Q: What does r2SCAN give for H_{O} in CaZrTeO6 in P312, no. 149 (1 in 18)?
A: The computed largest energy gap near the Fermi level is 2.008 eV and the computed ε(lowest unoccupied) − ε(highest occupied) is 0.354 eV.

Q: What does PBEsol give for As_{Te} in Cu2ZnSiSe2Te2 in C2, no. 5 (1 in 12)?
A: The computed largest energy gap near the Fermi level is 0.347 eV and the computed ε(lowest unoccupied) − ε(highest occupied) is 0.000 eV.

Q: What does DD-r²SCANH give for S_{Se} (site 2 of 5) in HfSn4Se10 in P-3m1, no. 164 (10% S)?
A: The computed largest energy gap near the Fermi level is 1.541 eV and the computed ε(lowest unoccupied) − ε(highest occupied) is 1.541 eV.

Q: What does PBEsol give for a vanadium atom occupying a Ti lattice site (site 1 of 2) in TiSi3C4 in P3m1, no. 156 (12.5% V)?
A: The computed largest energy gap near the Fermi level is 0.615 eV and the computed ε(lowest unoccupied) − ε(highest occupied) is 0.000 eV.

Q: What does r²SCAN+rVV10 give for Na_{Fe} in rhombohedral bismuth iron oxide in R3c, no. 161 (1 in 8)?
A: The computed largest energy gap near the Fermi level is 0.632 eV and the computed ε(lowest unoccupied) − ε(highest occupied) is 0.000 eV.

Q: What does PBEsol give for H_{O} (5-fold site) in Ba4Ta2O9 in P6_3/m, no. 176 (1 in 18)?
A: The computed largest energy gap near the Fermi level is 3.072 eV and the computed ε(lowest unoccupied) − ε(highest occupied) is 0.127 eV.

Q: What does PBEsol give for neutral Va_{Al} (site 2 of 4) in GaAl7As8 in Amm2, no. 38 (64-atom cell) (remark: doubtful: the moment doesn't fit the electron count, so bands are partly filled on this k-mesh)?
A: The computed largest energy gap near the Fermi level is 1.088 eV and the computed ε(lowest unoccupied) − ε(highest occupied) is 0.000 eV.

Q: What does SCAN+rVV10 give for Br_{F} in K2TlGaF6 in R-3, no. 148 (1 in 18)?
A: The computed largest energy gap near the Fermi level is 4.821 eV and the computed ε(lowest unoccupied) − ε(highest occupied) is 4.821 eV.

Measurements on MnSe (NaCl type, Fm-3m) find a band gap of 2.5 eV.
Q: What does HISS give for MnSe in Pmm2?
A: The computed largest energy gap near the Fermi level is 2.848 eV, the computed ε(lowest unoccupied) − ε(highest occupied) is 2.848 eV and the largest atomic spin magnetic moment is 4.555 μ_B.

Task: estimate the HSE06+D3(BJ) result for Ti_{Sc} (4-fold site) in Sc2I3 in C2/m, no. 12 (8.33% Ti) (remark: doubtful: the k-mesh, or the interpolation on it, may be too coarse).
Answer: computed largest energy gap near the Fermi level 1.036 eV and computed ε(lowest unoccupied) − ε(highest occupied) 1.036 eV

Q: What does HSE06 give for Hf substituting for K in KNbO3 in Amm2 (25% Hf) (remark: doubtful: a hybrid seldom loses a moment, so this one has probably kept a false state from its start)?
A: The computed largest energy gap near the Fermi level is 3.307 eV, the computed ε(lowest unoccupied) − ε(highest occupied) is 0.000 eV, the total magnetization of the cell is 0.000 μ_B and the largest atomic spin magnetic moment is 0.307 μ_B.

In the lab, RbCl (NaCl type, Fm-3m) shows a band gap of 8.2 eV.
Q: What does ωB97X give for RbCl (rubidium chloride) in R3m, no. 160?
A: The computed largest energy gap near the Fermi level is 10.43 eV and the computed ε(lowest unoccupied) − ε(highest occupied) is 10.43 eV.